DFT results

compound; space group; case; theory; remark; result
thortveitite-type Zn2V2O7; -; cobalt replacing vanadium (Co(V)), with 16.7% cobalt; DFT-r2SCAN; -; "net magnetic moment of the simulation cell (spin only) 3.997 μ_B; highest spin moment of any atom 2.551 μ_B"
Sc2ZrS; C2/m; -; DFT-PBEsol; -; "DOS within ~0.4 eV of EF 1.013 states/eV per atom; G_VRH 26.60 GPa; E_VRH 71.79 GPa; Voigt-Reuss-Hill Poisson ratio ν_VRH 0.349; longitudinal wave speed cL in a polycrystal 5.169 km s⁻¹; polycrystalline transverse sound velocity 2.488 km s⁻¹"
Mg2CdSe3; Cc; -; DFT-HSE06; -; CBM effective mass 0.19 m0
WRhAl2; Cmmm; -; DFT-r2SCAN; -; "DOS within ~0.4 eV of EF 0.470 states/eV per atom; G_VRH 79.51 GPa; E_VRH 211.3 GPa; Voigt-Reuss-Hill Poisson ratio ν_VRH 0.329; longitudinal wave speed cL in a polycrystal 5.617 km s⁻¹; polycrystalline transverse sound velocity 2.835 km s⁻¹"
Pt3Cu4Al; R3m; -; TASK; -; DOS within ~0.4 eV of EF 0.483 states/eV per atom
BiAlO3; Pcca; -; DFT-r2SCAN; -; heat of formation -2.3 eV/atom
WMoS3Te; Pm; two-dimensional crystal, 1 ML; TASK; doubtful; direction-averaged hole mass mh (harmonic mean) 2.958 m0
Zr2GaC; R3m; (11-20) surface plane, slab thickness = 4.9 Å; DFT-HSE06; doubtful: it includes the strain energy of another functional's geometry; E_surf 2.1 J m-2
BaCaCdAs2; Cmc21; (110) surface plane, slab thickness = 8.6 Å; r2SCAN+D3(BJ)-ATM; -; EA 2.0 eV
MgPbGeSnSe4; Imma; -; r2SCAN-L; doubtful: it includes the strain energy of another functional's geometry; heat of formation -0.6 eV/atom
YSc2Te4; -; (001) slab, around 13 Å in thickness, indices relative to the ordered structure's axes; v2-sregTM; -; DOS within ~0.2 eV of EF 0.556 states/eV per atom
Y5PdAl4; P4/mmm; -; PET-MAD-S 1.6 (machine-learned potential); -; bulk modulus B 65 GPa